Crystal & Space group & Theory & Remark & Electron mobility along c, where the crystal is tetragonal, trigonal or hexagonal [cm²/(V s)] \\
\hline
rhombohedral Se2 Sn1 & R$\bar{3}$m & PBEsol, with HSE06's band energies & not converged & 110 \\